Computed values

According to DFT-r2SCAN, Ag2BeO2 [Ibam, no. 72] has a magnetization M of 0.00 Bohr magnetons per atom.
According to DFT-r2SCAN, cubic Laves phase TiCo2 has a formation energy per atom of -0.22 eV per atom.
According to DFT-r2SCAN, Fr2TaOF5 [I4mm, no. 107] has an ε_∞ (r2SCAN) of 2.27.
At the DFT-r2SCAN level, LuMg2 [Fd-3m, no. 227] shows a magnetization M of 0.00 Bohr magnetons per atom.